Computed values

When substitutional Sc on one Al site 4.0 Å below the Al-terminated Al3Ti(110) surface is calculated with rev-vdW-DF2, the height of Sc above the clean surface's top atoms is -3.94 Å, the displacement of Sc from the lattice site is 0.03 Å, the distance from Sc to the nearest Ti is 2.81 Å, the distance from Sc to the nearest Al is 2.89 Å, the Bader charge of Sc is 1.01 e and the largest displacement of a host atom is 0.23 Å.